Calculated properties

compound; symmetry; case; theory; remark; result
hexagonal TiMoN2; P-6; Bi_Mo (site 1 of 3), site fraction 1/9; SCAN; -; DOS near EF (about ±0.4 eV) 0.191 states/eV per atom
MgAgAs-type YAuPb; -; (110) face, 4.8 Å thin film; GGA-PBE; doubtful: it includes the strain energy of another functional's geometry; E_surf 1.01 J/m^2
hexagonal LiNbO2 (lithium niobite); P63/mmc; (11-20) face, 7.3 Å thin film; GGA-PBE; -; electron affinity χ 2.69 eV
orthorhombic NbPt2; Immm; -; GGA-PBEsol; -; "DOS near EF (about ±0.2 eV) 0.577 states/eV per atom; mean Fermi speed 5.903 10⁵ m/s"